amorphous Se0.72Sb0.28; r2SCAN+rVV10 (remark: a learned potential made the glass; this method failed its lab check; its conductivities tend to be low); Allen-Feldman thermal conductivity (600 K): 0.157 W/(m K)
amorphous InZnGaOx (In:Zn:Ga = 55:39:6); r2SCAN+rVV10 (remark: a learned potential made the glass; this method failed its lab check; its conductivities tend to be low); Allen-Feldman thermal conductivity (600 K): 0.858 W/(m K)
amorphous Sb24S28Te26Se22; r2SCAN+rVV10 (remark: a learned potential made the glass; this method failed its lab check; its conductivities tend to be low); Allen-Feldman thermal conductivity (100 K): 0.142 W/(m K); Allen-Feldman thermal conductivity (150 K): 0.150 W/(m K); Allen-Feldman thermal conductivity (200 K): 0.154 W/(m K); Allen-Feldman thermal conductivity (250 K): 0.155 W/(m K); Allen-Feldman thermal conductivity (400 K): 0.158 W/(m K); Allen-Feldman thermal conductivity (500 K): 0.158 W/(m K)
amorphous Al0.45Si0.28Sr0.27O1.51; r2SCAN+rVV10 (remark: a learned potential made the glass; this method failed its lab check; its conductivities tend to be low); Allen-Feldman thermal conductivity (600 K): 0.950 W/(m K)